1. cupric selenate (CuSeO4) (Pnma): DFT (r2SCAN) (remark: Some of its fitted couplings may be false, so none of these values can be relied on) site-averaged Cu spin moment (incl. induced contributions) 1 Bohr magnetons
2. FrK2CoO2 (I4/mmm): DFT (r2SCAN) maximum integrated spin magnetization within an atomic sphere 1.69 Bohr magnetons
3. Fe5NiRh2 (I4/mmm): DFT (r2SCAN) ε_2^inter(0.5 eV) 54, ε_2^inter(0.75 eV) 36, ε_2^inter(1 eV) 41, ε_2^inter(1.25 eV) 36, ε_2^inter(1.5 eV) 27, ε_2^inter(2 eV) 21
4. Sr2Mg5Zn5 (Pmmm): DFT (r2SCAN) mean atoms-in-molecules (AIM) charge on Sr 1.26 e, mean atoms-in-molecules (AIM) charge on Mg 1.08 e, mean atoms-in-molecules (AIM) charge on Zn -1.59 e